In$_2$AlPAs$_2$ (space group P3m1, no. 156) by PET-OMat-S+D3(BJ) (machine-learned potential) => volume per atom 25.5 Å^3/atom
In4Al2N3As3 (space group P3m1) by LAK => DOS near E$_F$ (about ±0.4 eV) 0.097 states/eV per atom
RbCuGe$_2$ (space group P4$_2$/mmc, no. 131) by BEEF-vdW => formation energy from the elements 0.35 eV atom⁻¹
BSiSbN$_4$ (space group R3, no. 146) by HSE06 => volume per atom 14.5 Å^3/atom
half-Heusler TiCoSb (space group F-43m, no. 216) by PBEsol => ε(0) 30.5
MoReS$_4$ (space group P-6m2, no. 187) by rMS-RPBEl (remark: doubtful: it includes the strain energy of another functional's geometry) => formation energy from the elements -0.39 eV atom⁻¹
FeCoPt4Ni4 (space group P4mm) by WC => DOS near E$_F$ (about ±0.2 eV) 1.266 states/eV per atom, DOS spin polarization near E$_F$ -57.26 %, largest local magnetic moment (spin contribution) 2.814 μ_B
Ni$_6$SiGe (space group R-3m, no. 166), [0001] axis strained uniaxially by +1% by r2SCAN => average transverse strain -0.248 %
V10NbW (space group C2/m), Immm order by HSEsol (remark: doubtful: it includes the strain energy of another functional's geometry) => energy difference ΔE with respect to the C2/m ordered configuration -0.837 meV atom⁻¹
CsRb2TcO4 (space group I-4) by HSEsol (remark: doubtful) => harmonic average of the effective mass of holes over crystal directions 6.397 m_e
hexagonal Mn$_3$Sn by PBEsol => DOS near E$_F$ (about ±0.2 eV) 1.043 states/eV per atom, DOS spin polarization near E$_F$ 23.30 %, polycrystalline shear modulus in the Voigt-Reuss-Hill approximation 77.78 GPa, Young's modulus (Voigt–Reuss–Hill average) 202.8 GPa, elastic tensor component C$_{11}$ 277.3 GPa, elastic tensor component C$_{12}$ 129.9 GPa
Cu$_3$Sc$_3$SiSe$_8$ (space group P-4, no. 81) by PET-MAD-S 1.6 (machine-learned potential) (remark: without LO-TO splitting) => top zone-centre optical mode 410 cm⁻¹
Pb$_5$Sn$_2$Te$_7$ (space group Immm, no. 71) by HSE06 => theoretical band gap 0.80 eV
Pd4CuIn5 (space group P3m1), -2% biaxial strain in the (0001) plane by PET-MAD-S 1.6 (machine-learned potential) => volume per atom 18.2 Å^3/atom
C$_6$H$_{10}$O$_6$ (space group C2, no. 5) by r2SCAN+D3(BJ) => theoretical band gap 4.76 eV
MnAl6Ge2 (space group P-62m) by WC => formation energy from the elements -0.09 eV atom⁻¹